SrAgIn (space group P31m) was studied in r²SCAN+SOC, where its density of states within about 0.4 eV of the Fermi level equals 0.554 states/eV per atom.